Computed values

Task: estimate the MACE-MPA-0 (machine-learned potential) result for InAlO3 (Cc).
Answer: volume 15.5 Å³/atom